Relaxed structures from a DFT study of Al(CH3)3 adsorbed on Al-terminated RuAl(100) precovered with 5.6 Cl per nm²

They can include metastable forms and reference structures, such as a clean host or a free molecule. Learned potentials proposed many of the starting structures, and made any amorphous part.

A slab (Al49C3Cl6H9Ru36), relaxed in rev-vdW-DF2 with the first 48 atoms held:
103
Lattice="10.7907 0 0 -4.1503 9.9606 0 0 0 27.5" pbc="T T F"
Al 0 0 6
Al 4.15 0.83 6
Al 8.3 1.66 6
Al 1.66 2.49 6
Al 5.81 3.32 6
Al -0.83 4.15 6
Al 3.32 4.98 6
Al 7.471 5.81 6
Al 0.83 6.64 6
Al 4.98 7.471 6
Al -1.66 8.3 6
Al 2.49 9.131 6
Ru 2.075 0.415 7.496
Ru 6.225 1.245 7.496
Ru -0.415 2.075 7.496
Ru 3.735 2.905 7.496
Ru 7.886 3.735 7.496
Ru 1.245 4.565 7.496
Ru 5.395 5.395 7.496
Ru -1.245 6.225 7.496
Ru 2.905 7.056 7.496
Ru 7.055 7.886 7.496
Ru 0.415 8.716 7.496
Ru 4.565 9.546 7.496
Al 0 0 8.993
Al 4.15 0.83 8.993
Al 8.3 1.66 8.993
Al 1.66 2.49 8.993
Al 5.81 3.32 8.993
Al -0.83 4.15 8.993
Al 3.32 4.98 8.993
Al 7.471 5.81 8.993
Al 0.83 6.64 8.993
Al 4.98 7.471 8.993
Al -1.66 8.3 8.993
Al 2.49 9.131 8.993
Ru 2.075 0.415 10.489
Ru 6.225 1.245 10.489
Ru -0.415 2.075 10.489
Ru 3.735 2.905 10.489
Ru 7.886 3.735 10.489
Ru 1.245 4.565 10.489
Ru 5.395 5.395 10.489
Ru -1.245 6.225 10.489
Ru 2.905 7.056 10.489
Ru 7.055 7.886 10.489
Ru 0.415 8.716 10.489
Ru 4.565 9.546 10.489
Al 4.142 0.839 11.964
Al 8.291 1.641 11.982
Al 1.64 2.48 11.972
Al 5.828 3.328 11.969
Al -0.819 4.162 11.982
Al 3.325 4.973 11.962
Al 7.473 5.837 12.02
Al 0.824 6.657 11.979
Al 5.027 7.502 12.007
Al -1.708 8.274 12.009
Al 2.498 9.118 11.982
Al 6.64 9.934 12.028
Ru 2.1 0.397 13.526
Ru 6.205 1.209 13.501
Ru -0.459 2.092 13.517
Ru 3.736 2.908 13.46
Ru 7.928 3.71 13.503
Ru 1.261 4.606 13.496
Ru 5.368 5.415 13.514
Ru 2.942 7.024 13.474
Ru 0.378 8.75 13.474
Ru -1.214 6.21 13.556
Ru 4.542 9.558 13.562
Ru 7.055 7.885 13.739
Al 1.653 2.512 14.734
Al 5.819 3.313 14.741
Al 0.001 0.127 14.934
Al 7.477 5.689 14.888
Al 0.888 6.705 14.876
Al 2.436 9.069 14.875
Al 4.145 0.886 14.96
Al 8.228 1.654 14.979
Al -0.772 4.153 14.986
Al 3.324 4.929 14.959
Al 4.921 7.495 14.97
Al -1.598 8.265 14.967
Al 7.031 8.031 16.474
Cl 1.649 7.895 16.828
C 0.286 0.174 17.058
H 10.315 0.975 17.076
Cl 4.13 1.179 17.124
Cl 7.835 1.599 17.132
Cl -0.334 4.133 17.122
Cl 3.346 4.687 17.121
Cl 7.237 5.612 17.135
H 1.28 0.635 17.175
H 4.36 6.93 17.153
H -1.196 7.128 17.227
C 5.058 7.791 17.153
C -1.76 8.07 17.154
H -1.078 8.936 17.238
H 4.495 8.727 17.285
H 6.707 9.646 18.028
H 5.557 7.595 18.126
H -2.284 8.125 18.134

A slab (Al49C3Cl6H9Ru36), relaxed in rev-vdW-DF2 with the first 48 atoms held:
103
Lattice="10.7907 0 0 -4.1503 9.9606 0 0 0 27.5" pbc="T T F"
Al 0 0 6
Al 4.15 0.83 6
Al 8.3 1.66 6
Al 1.66 2.49 6
Al 5.81 3.32 6
Al -0.83 4.15 6
Al 3.32 4.98 6
Al 7.471 5.81 6
Al 0.83 6.64 6
Al 4.98 7.471 6
Al -1.66 8.3 6
Al 2.49 9.131 6
Ru 2.075 0.415 7.496
Ru 6.225 1.245 7.496
Ru -0.415 2.075 7.496
Ru 3.735 2.905 7.496
Ru 7.886 3.735 7.496
Ru 1.245 4.565 7.496
Ru 5.395 5.395 7.496
Ru -1.245 6.225 7.496
Ru 2.905 7.056 7.496
Ru 7.055 7.886 7.496
Ru 0.415 8.716 7.496
Ru 4.565 9.546 7.496
Al 0 0 8.993
Al 4.15 0.83 8.993
Al 8.3 1.66 8.993
Al 1.66 2.49 8.993
Al 5.81 3.32 8.993
Al -0.83 4.15 8.993
Al 3.32 4.98 8.993
Al 7.471 5.81 8.993
Al 0.83 6.64 8.993
Al 4.98 7.471 8.993
Al -1.66 8.3 8.993
Al 2.49 9.131 8.993
Ru 2.075 0.415 10.489
Ru 6.225 1.245 10.489
Ru -0.415 2.075 10.489
Ru 3.735 2.905 10.489
Ru 7.886 3.735 10.489
Ru 1.245 4.565 10.489
Ru 5.395 5.395 10.489
Ru -1.245 6.225 10.489
Ru 2.905 7.056 10.489
Ru 7.055 7.886 10.489
Ru 0.415 8.716 10.489
Ru 4.565 9.546 10.489
Al 4.163 0.853 11.948
Al 10.781 0.015 11.983
Al 8.298 1.685 11.999
Al 1.625 2.488 11.976
Al 5.845 3.34 12.018
Al -0.86 4.164 12.021
Al 3.325 4.977 11.962
Al 7.47 5.779 12.02
Al 0.83 6.633 11.986
Al 5.008 7.473 11.988
Al -1.677 8.268 11.964
Al 2.505 9.113 11.974
Ru 2.118 0.384 13.471
Ru 6.247 1.205 13.47
Ru -0.452 2.095 13.499
Ru 3.686 2.914 13.454
Ru 1.27 4.571 13.545
Ru -1.218 6.24 13.547
Ru 2.958 7.023 13.465
Ru 7.058 7.928 13.509
Ru 0.371 8.75 13.453
Ru 5.351 5.398 13.577
Ru 4.568 9.543 13.556
Ru 7.884 3.703 13.836
Al 7.435 5.904 14.806
Al 2.446 9.045 14.84
Al 0.058 0.059 14.878
Al 4.18 0.879 14.855
Al 1.635 2.425 14.859
Al 5.669 3.237 14.866
Al 0.896 6.732 14.854
Al 8.29 1.529 14.995
Al -0.693 4.212 14.965
Al 3.292 4.961 14.999
Al 5.011 7.51 14.994
Al -1.673 8.278 14.979
Al 8.13 3.637 16.539
Cl 1.02 1.349 16.845
Cl 4.899 1.849 16.849
Cl 1.672 8.047 16.799
H 0.345 4.243 16.989
H 7.636 0.71 17.099
C -0.75 4.327 17.133
Cl 5.212 7.94 17.128
Cl -1.775 8.085 17.149
C 8.26 1.616 17.186
Cl 3.032 4.793 17.159
H 9.268 1.304 17.49
H -0.947 5.363 17.453
H 7.101 5.849 17.505
H 5.912 4.552 17.655
C 6.992 4.763 17.688
H -0.886 3.666 18.011
H 7.791 2.083 18.077
H 7.33 4.618 18.731

A slab (Al49C3Cl6H9Ru36), relaxed in rev-vdW-DF2 with the first 48 atoms held:
103
Lattice="10.7907 0 0 -4.1503 9.9606 0 0 0 27.5" pbc="T T F"
Al 0 0 6
Al 4.15 0.83 6
Al 8.3 1.66 6
Al 1.66 2.49 6
Al 5.81 3.32 6
Al -0.83 4.15 6
Al 3.32 4.98 6
Al 7.471 5.81 6
Al 0.83 6.64 6
Al 4.98 7.471 6
Al -1.66 8.3 6
Al 2.49 9.131 6
Ru 2.075 0.415 7.496
Ru 6.225 1.245 7.496
Ru -0.415 2.075 7.496
Ru 3.735 2.905 7.496
Ru 7.886 3.735 7.496
Ru 1.245 4.565 7.496
Ru 5.395 5.395 7.496
Ru -1.245 6.225 7.496
Ru 2.905 7.056 7.496
Ru 7.055 7.886 7.496
Ru 0.415 8.716 7.496
Ru 4.565 9.546 7.496
Al 0 0 8.993
Al 4.15 0.83 8.993
Al 8.3 1.66 8.993
Al 1.66 2.49 8.993
Al 5.81 3.32 8.993
Al -0.83 4.15 8.993
Al 3.32 4.98 8.993
Al 7.471 5.81 8.993
Al 0.83 6.64 8.993
Al 4.98 7.471 8.993
Al -1.66 8.3 8.993
Al 2.49 9.131 8.993
Ru 2.075 0.415 10.489
Ru 6.225 1.245 10.489
Ru -0.415 2.075 10.489
Ru 3.735 2.905 10.489
Ru 7.886 3.735 10.489
Ru 1.245 4.565 10.489
Ru 5.395 5.395 10.489
Ru -1.245 6.225 10.489
Ru 2.905 7.056 10.489
Ru 7.055 7.886 10.489
Ru 0.415 8.716 10.489
Ru 4.565 9.546 10.489
Al 10.782 0.001 11.962
Al 4.136 0.833 11.982
Al 8.301 1.679 11.968
Al 1.671 2.546 12.007
Al 5.796 3.304 11.982
Al -0.807 4.163 12.021
Al 3.296 4.97 12.028
Al 7.478 5.825 11.982
Al 0.823 6.587 12.009
Al 4.978 7.449 11.971
Al -1.643 8.302 11.979
Al 2.501 9.126 11.964
Ru 2.032 0.438 13.474
Ru 6.199 1.212 13.501
Ru -0.387 2.057 13.514
Ru 7.846 3.764 13.503
Ru 5.427 5.362 13.517
Ru 2.878 7.072 13.526
Ru 7.087 7.915 13.496
Ru 0.461 8.695 13.474
Ru 4.567 9.548 13.46
Ru 3.756 2.889 13.562
Ru -1.272 6.249 13.556
Ru 1.245 4.565 13.738
Al 8.29 1.665 14.741
Al 5.003 7.472 14.733
Al 4.114 0.758 14.875
Al -0.945 4.109 14.888
Al 3.438 5.03 14.934
Al -1.623 8.379 14.877
Al 1.705 2.445 14.97
Al 5.833 3.251 14.979
Al 7.45 5.864 14.986
Al 0.773 6.684 14.966
Al 2.543 9.147 14.959
Al 6.592 9.945 14.959
Al 1.389 4.6 16.473
Cl -0.818 9.539 16.828
Cl 5.929 2.864 17.131
Cl -0.926 3.863 17.135
H 4.402 4.91 17.081
C 3.371 5.312 17.058
Cl 7.256 6.259 17.122
Cl 2.818 9.247 17.123
Cl 6.356 9.871 17.12
H 1.394 1.711 17.154
C 1.922 2.686 17.153
H 3.42 6.406 17.173
C 0.657 6.46 17.153
H -0.429 6.618 17.226
H 1.193 7.422 17.237
H 3.003 2.525 17.287
H 2.998 4.926 18.027
H 1.548 3.073 18.124
H 0.909 5.998 18.133

A slab (Al49C3Cl6H9Ru36), relaxed in rev-vdW-DF2 with the first 48 atoms held:
103
Lattice="10.7907 0 0 -4.1503 9.9606 0 0 0 27.5" pbc="T T F"
Al 0 0 6
Al 4.15 0.83 6
Al 8.3 1.66 6
Al 1.66 2.49 6
Al 5.81 3.32 6
Al -0.83 4.15 6
Al 3.32 4.98 6
Al 7.471 5.81 6
Al 0.83 6.64 6
Al 4.98 7.471 6
Al -1.66 8.3 6
Al 2.49 9.131 6
Ru 2.075 0.415 7.496
Ru 6.225 1.245 7.496
Ru -0.415 2.075 7.496
Ru 3.735 2.905 7.496
Ru 7.886 3.735 7.496
Ru 1.245 4.565 7.496
Ru 5.395 5.395 7.496
Ru -1.245 6.225 7.496
Ru 2.905 7.056 7.496
Ru 7.055 7.886 7.496
Ru 0.415 8.716 7.496
Ru 4.565 9.546 7.496
Al 0 0 8.993
Al 4.15 0.83 8.993
Al 8.3 1.66 8.993
Al 1.66 2.49 8.993
Al 5.81 3.32 8.993
Al -0.83 4.15 8.993
Al 3.32 4.98 8.993
Al 7.471 5.81 8.993
Al 0.83 6.64 8.993
Al 4.98 7.471 8.993
Al -1.66 8.3 8.993
Al 2.49 9.131 8.993
Ru 2.075 0.415 10.489
Ru 6.225 1.245 10.489
Ru -0.415 2.075 10.489
Ru 3.735 2.905 10.489
Ru 7.886 3.735 10.489
Ru 1.245 4.565 10.489
Ru 5.395 5.395 10.489
Ru -1.245 6.225 10.489
Ru 2.905 7.056 10.489
Ru 7.055 7.886 10.489
Ru 0.415 8.716 10.489
Ru 4.565 9.546 10.489
Al 0.001 0.005 11.977
Al 4.158 0.879 12
Al 8.292 1.638 11.964
Al 1.681 2.502 12.028
Al 5.782 3.305 12.015
Al -0.792 4.181 11.985
Al 3.306 4.928 11.997
Al 7.479 5.798 11.975
Al 0.83 6.624 11.989
Al 4.989 7.491 11.963
Al -1.678 8.3 11.971
Al 2.472 9.132 11.979
Ru 2.087 0.404 13.516
Ru -0.465 2.108 13.516
Ru 7.947 3.709 13.455
Ru 5.367 5.434 13.463
Ru -1.256 6.258 13.547
Ru 2.941 7.036 13.479
Ru 7.065 7.845 13.501
Ru 0.377 8.707 13.458
Ru 4.525 9.536 13.494
Ru 6.266 1.24 13.567
Ru 1.254 4.586 13.562
Ru 3.734 2.92 13.782
Al 6.612 9.938 14.731
Al 4.209 0.759 14.833
Al 1.504 2.434 14.924
Al 5.937 3.392 14.854
Al 7.437 5.738 14.869
Al 0.854 6.697 14.903
Al 5.016 7.526 14.943
Al 2.448 9.058 14.887
Al 8.321 1.614 14.999
Al -0.811 4.23 14.97
Al 3.314 5.059 14.979
Al -1.703 8.308 14.991
Al 3.459 2.899 16.495
Cl 6.617 4.513 16.82
Cl 1.665 7.943 16.838
H 0.479 2.307 16.962
C 1.568 2.156 17.072
Cl -0.636 4.734 17.104
H 3.786 5.817 17.072
Cl 5.244 7.805 17.095
H 4.421 0.482 17.192
Cl 8.47 1.432 17.16
C 3.286 4.836 17.2
Cl -1.851 8.402 17.161
H 1.737 1.09 17.29
C 4.56 1.553 17.464
H 5.645 1.735 17.484
H 2.25 5.023 17.523
H 1.745 2.725 18.005
H 3.856 4.483 18.086
H 4.188 1.572 18.507

A slab (Al49C3Cl6H9Ru36), relaxed in rev-vdW-DF2 with the first 48 atoms held:
103
Lattice="10.7907 0 0 -4.1503 9.9606 0 0 0 27.5" pbc="T T F"
Al 0 0 6
Al 4.15 0.83 6
Al 8.3 1.66 6
Al 1.66 2.49 6
Al 5.81 3.32 6
Al -0.83 4.15 6
Al 3.32 4.98 6
Al 7.471 5.81 6
Al 0.83 6.64 6
Al 4.98 7.471 6
Al -1.66 8.3 6
Al 2.49 9.131 6
Ru 2.075 0.415 7.496
Ru 6.225 1.245 7.496
Ru -0.415 2.075 7.496
Ru 3.735 2.905 7.496
Ru 7.886 3.735 7.496
Ru 1.245 4.565 7.496
Ru 5.395 5.395 7.496
Ru -1.245 6.225 7.496
Ru 2.905 7.056 7.496
Ru 7.055 7.886 7.496
Ru 0.415 8.716 7.496
Ru 4.565 9.546 7.496
Al 0 0 8.993
Al 4.15 0.83 8.993
Al 8.3 1.66 8.993
Al 1.66 2.49 8.993
Al 5.81 3.32 8.993
Al -0.83 4.15 8.993
Al 3.32 4.98 8.993
Al 7.471 5.81 8.993
Al 0.83 6.64 8.993
Al 4.98 7.471 8.993
Al -1.66 8.3 8.993
Al 2.49 9.131 8.993
Ru 2.075 0.415 10.489
Ru 6.225 1.245 10.489
Ru -0.415 2.075 10.489
Ru 3.735 2.905 10.489
Ru 7.886 3.735 10.489
Ru 1.245 4.565 10.489
Ru 5.395 5.395 10.489
Ru -1.245 6.225 10.489
Ru 2.905 7.056 10.489
Ru 7.055 7.886 10.489
Ru 0.415 8.716 10.489
Ru 4.565 9.546 10.489
Al 0.018 0.001 11.98
Al 4.165 0.775 12.026
Al 8.282 1.634 11.972
Al 1.657 2.498 11.969
Al 5.789 3.293 11.972
Al -0.83 4.178 11.969
Al 3.31 4.986 11.99
Al 7.5 5.816 11.965
Al 0.865 6.676 12.015
Al 4.97 7.459 11.961
Al -1.643 8.344 12.01
Al 2.437 9.122 12.028
Ru -0.417 2.123 13.448
Ru 5.444 5.403 13.45
Ru 3.703 2.869 13.472
Ru 7.855 3.692 13.466
Ru 1.239 4.574 13.546
Ru -1.216 6.257 13.474
Ru 7.033 7.878 13.506
Ru 4.566 9.504 13.454
Ru 2.045 0.462 13.572
Ru 6.232 1.264 13.598
Ru 2.948 7.039 13.579
Ru 0.404 8.7 13.758
Al -0.899 4.187 14.849
Al 3.408 4.924 14.846
Al 7.538 5.771 14.842
Al 10.719 0.055 14.854
Al 8.373 1.607 14.857
Al 5.74 3.359 14.874
Al -1.792 8.309 14.887
Al 2.596 9.144 14.939
Al 4.12 0.886 14.981
Al 1.617 2.541 14.967
Al 0.884 6.566 14.978
Al 5.035 7.438 14.957
Al 0.529 8.727 16.46
Cl 9.511 0.966 16.819
Cl 4.769 4.107 16.847
Cl 8.638 4.768 16.815
Cl 1.424 2.967 17.122
C 0.964 6.695 17.14
Cl 5.479 7.381 17.112
H 3.443 8.651 17.136
C 2.496 9.217 17.112
C 4.187 0.739 17.152
H 3.194 1.214 17.228
H 0.384 5.755 17.173
Cl -1.765 8.256 17.175
H 6.877 0.318 17.267
H 4.96 1.503 17.313
H 2.025 6.463 17.323
H 4.204 0.15 18.093
H 0.602 7.172 18.073
H 2.049 8.893 18.074

A slab (Al49C3Cl6H9Ru36), relaxed in rev-vdW-DF2 with the first 48 atoms held:
103
Lattice="10.7907 0 0 -4.1503 9.9606 0 0 0 27.5" pbc="T T F"
Al 0 0 6
Al 4.15 0.83 6
Al 8.3 1.66 6
Al 1.66 2.49 6
Al 5.81 3.32 6
Al -0.83 4.15 6
Al 3.32 4.98 6
Al 7.471 5.81 6
Al 0.83 6.64 6
Al 4.98 7.471 6
Al -1.66 8.3 6
Al 2.49 9.131 6
Ru 2.075 0.415 7.496
Ru 6.225 1.245 7.496
Ru -0.415 2.075 7.496
Ru 3.735 2.905 7.496
Ru 7.886 3.735 7.496
Ru 1.245 4.565 7.496
Ru 5.395 5.395 7.496
Ru -1.245 6.225 7.496
Ru 2.905 7.056 7.496
Ru 7.055 7.886 7.496
Ru 0.415 8.716 7.496
Ru 4.565 9.546 7.496
Al 0 0 8.993
Al 4.15 0.83 8.993
Al 8.3 1.66 8.993
Al 1.66 2.49 8.993
Al 5.81 3.32 8.993
Al -0.83 4.15 8.993
Al 3.32 4.98 8.993
Al 7.471 5.81 8.993
Al 0.83 6.64 8.993
Al 4.98 7.471 8.993
Al -1.66 8.3 8.993
Al 2.49 9.131 8.993
Ru 2.075 0.415 10.489
Ru 6.225 1.245 10.489
Ru -0.415 2.075 10.489
Ru 3.735 2.905 10.489
Ru 7.886 3.735 10.489
Ru 1.245 4.565 10.489
Ru 5.395 5.395 10.489
Ru -1.245 6.225 10.489
Ru 2.905 7.056 10.489
Ru 7.055 7.886 10.489
Ru 0.415 8.716 10.489
Ru 4.565 9.546 10.489
Al 4.135 0.842 11.976
Al 8.285 1.679 11.977
Al 1.665 2.5 11.978
Al 5.795 3.332 12.008
Al -0.816 4.157 11.97
Al 3.357 4.942 12.004
Al 7.439 5.849 12.013
Al 0.811 6.626 11.955
Al 5.012 7.46 12.015
Al -1.677 8.293 11.99
Al 2.514 9.12 11.967
Al 6.641 9.949 11.98
Ru 2.049 0.411 13.473
Ru 6.198 1.196 13.502
Ru -0.448 2.06 13.534
Ru 7.88 3.776 13.473
Ru 1.275 4.564 13.512
Ru -1.273 6.252 13.534
Ru 2.913 7.01 13.459
Ru 0.45 8.717 13.468
Ru 4.584 9.59 13.488
Ru 3.768 2.874 13.596
Ru 5.397 5.396 13.647
Ru 7.05 7.921 13.63
Al 1.652 2.475 14.789
Al -0.824 4.162 14.764
Al 0.828 6.637 14.751
Al 4.099 0.761 14.911
Al 8.227 1.71 14.892
Al 5.879 3.268 14.932
Al 4.911 7.529 14.916
Al -1.611 8.362 14.916
Al 2.555 9.074 14.867
Al -0.004 0.03 15.012
Al 3.327 4.938 15.023
Al 7.466 5.846 15.012
Cl 3.557 8.385 16.833
Cl 7.051 2.385 16.855
Cl -0.684 9.519 16.858
Cl -0.021 0.436 17.148
Cl 3.136 4.73 17.179
Cl 7.958 5.893 17.17
H 4.783 6.596 18.985
H 5.687 8.139 19.017
C 5.532 7.183 19.54
H -1.889 8.15 19.601
H 6.283 3.772 19.666
Al 7.214 6.191 19.799
H 8.052 3.726 19.889
H -1.009 6.627 19.895
C 7.13 4.257 20.177
C -1.915 7.197 20.154
H 5.082 7.424 20.519
H -1.838 7.448 21.226
H 6.99 4.088 21.259

A slab (Al49C3Cl6H9Ru36), relaxed in rev-vdW-DF2 with the first 48 atoms held:
103
Lattice="10.7907 0 0 -4.1503 9.9606 0 0 0 27.5" pbc="T T F"
Al 0 0 6
Al 4.15 0.83 6
Al 8.3 1.66 6
Al 1.66 2.49 6
Al 5.81 3.32 6
Al -0.83 4.15 6
Al 3.32 4.98 6
Al 7.47 5.81 6
Al 0.83 6.64 6
Al 4.98 7.47 6
Al -1.66 8.3 6
Al 2.49 9.131 6
Ru 2.075 0.415 7.496
Ru 6.225 1.245 7.496
Ru -0.415 2.075 7.496
Ru 3.735 2.905 7.496
Ru 7.886 3.735 7.496
Ru 1.245 4.565 7.496
Ru 5.395 5.395 7.496
Ru -1.245 6.225 7.496
Ru 2.905 7.056 7.496
Ru 7.056 7.886 7.496
Ru 0.415 8.716 7.496
Ru 4.565 9.546 7.496
Al 0 0 8.993
Al 4.15 0.83 8.993
Al 8.3 1.66 8.993
Al 1.66 2.49 8.993
Al 5.81 3.32 8.993
Al -0.83 4.15 8.993
Al 3.32 4.98 8.993
Al 7.47 5.81 8.993
Al 0.83 6.64 8.993
Al 4.98 7.47 8.993
Al -1.66 8.3 8.993
Al 2.49 9.131 8.993
Ru 2.075 0.415 10.489
Ru 6.225 1.245 10.489
Ru -0.415 2.075 10.489
Ru 3.735 2.905 10.489
Ru 7.886 3.735 10.489
Ru 1.245 4.565 10.489
Ru 5.395 5.395 10.489
Ru -1.245 6.225 10.489
Ru 2.905 7.056 10.489
Ru 7.056 7.886 10.489
Ru 0.415 8.716 10.489
Ru 4.565 9.546 10.489
Al 4.135 0.841 11.976
Al 8.285 1.678 11.977
Al 1.665 2.5 11.978
Al 5.795 3.332 12.008
Al -0.816 4.157 11.97
Al 3.357 4.942 12.004
Al 7.439 5.849 12.013
Al 0.812 6.626 11.954
Al 5.012 7.46 12.014
Al -1.676 8.293 11.99
Al 2.514 9.12 11.967
Al 6.641 9.949 11.98
Ru 2.05 0.411 13.472
Ru 6.198 1.196 13.502
Ru -0.448 2.06 13.534
Ru 7.88 3.775 13.472
Ru 1.275 4.564 13.512
Ru -1.272 6.252 13.533
Ru 2.914 7.01 13.46
Ru 0.451 8.717 13.468
Ru 4.584 9.59 13.488
Ru 3.767 2.874 13.596
Ru 5.397 5.396 13.647
Ru 7.051 7.92 13.631
Al 1.652 2.474 14.79
Al -0.825 4.163 14.763
Al 0.828 6.637 14.751
Al 4.099 0.761 14.911
Al 8.227 1.709 14.892
Al 5.879 3.268 14.931
Al 4.911 7.529 14.917
Al -1.611 8.362 14.916
Al 2.555 9.074 14.867
Al -0.004 0.03 15.012
Al 3.328 4.938 15.023
Al 7.468 5.845 15.01
Cl 3.56 8.385 16.834
Cl 7.051 2.382 16.854
Cl -0.686 9.518 16.858
Cl -0.02 0.438 17.147
Cl 3.139 4.729 17.179
Cl 7.981 5.879 17.166
H 4.816 6.589 18.959
H 5.746 8.117 19
C 5.57 7.163 19.521
H 6.254 3.738 19.637
H -1.828 8.064 19.633
Al 7.231 6.139 19.79
H 8.022 3.658 19.857
H -0.986 6.518 19.917
C 7.11 4.203 20.151
C -1.882 7.106 20.174
H 5.115 7.411 20.496
H 6.968 4.027 21.231
H -1.808 7.342 21.249

A slab (Al48Cl6Ru36), relaxed in rev-vdW-DF2 with the first 48 atoms held:
90
Lattice="10.7907 0 0 -4.1503 9.9606 0 0 0 27.5" pbc="T T F"
Al 0 0 6
Al 4.15 0.83 6
Al 8.3 1.66 6
Al 1.66 2.49 6
Al 5.81 3.32 6
Al -0.83 4.15 6
Al 3.32 4.98 6
Al 7.471 5.81 6
Al 0.83 6.64 6
Al 4.98 7.471 6
Al -1.66 8.3 6
Al 2.49 9.131 6
Ru 2.075 0.415 7.496
Ru 6.225 1.245 7.496
Ru -0.415 2.075 7.496
Ru 3.735 2.905 7.496
Ru 7.886 3.735 7.496
Ru 1.245 4.565 7.496
Ru 5.395 5.395 7.496
Ru -1.245 6.225 7.496
Ru 2.905 7.056 7.496
Ru 7.055 7.886 7.496
Ru 0.415 8.716 7.496
Ru 4.565 9.546 7.496
Al 0 0 8.993
Al 4.15 0.83 8.993
Al 8.3 1.66 8.993
Al 1.66 2.49 8.993
Al 5.81 3.32 8.993
Al -0.83 4.15 8.993
Al 3.32 4.98 8.993
Al 7.471 5.81 8.993
Al 0.83 6.64 8.993
Al 4.98 7.471 8.993
Al -1.66 8.3 8.993
Al 2.49 9.131 8.993
Ru 2.075 0.415 10.489
Ru 6.225 1.245 10.489
Ru -0.415 2.075 10.489
Ru 3.735 2.905 10.489
Ru 7.886 3.735 10.489
Ru 1.245 4.565 10.489
Ru 5.395 5.395 10.489
Ru -1.245 6.225 10.489
Ru 2.905 7.056 10.489
Ru 7.055 7.886 10.489
Ru 0.415 8.716 10.489
Ru 4.565 9.546 10.489
Al 10.777 0.01 11.978
Al 4.154 0.848 11.977
Al 8.285 1.665 12.015
Al 1.641 2.501 11.982
Al 5.838 3.304 11.99
Al -0.827 4.154 12.008
Al 3.321 4.964 11.977
Al 7.49 5.794 12.003
Al 0.813 6.643 11.985
Al 4.984 7.483 11.964
Al -1.663 8.284 11.967
Al 2.5 9.132 11.982
Ru 2.085 0.418 13.502
Ru -0.448 2.089 13.548
Ru 3.734 2.905 13.499
Ru 1.263 4.609 13.54
Ru 5.399 5.393 13.491
Ru 2.909 7.022 13.475
Ru 7.059 7.876 13.49
Ru 0.411 8.748 13.47
Ru 6.208 1.204 13.565
Ru 7.918 3.741 13.592
Ru -1.23 6.208 13.573
Ru 4.535 9.547 13.551
Al -0.001 0 14.775
Al 1.65 2.51 14.791
Al 5.812 3.316 14.793
Al 4.986 7.456 14.781
Al -1.653 8.295 14.777
Al 0.852 6.708 14.923
Al 2.458 9.062 14.933
Al 4.126 0.859 14.987
Al 8.264 1.647 15.027
Al -0.784 4.16 15.032
Al 3.352 4.951 14.979
Al 7.46 5.819 14.995
Cl 1.663 7.882 16.836
Cl 3.761 0.909 17.123
Cl -0.339 4.209 17.147
Cl 3.613 4.822 17.117
Cl 7.218 6.212 17.116
Cl 8.098 1.295 17.159
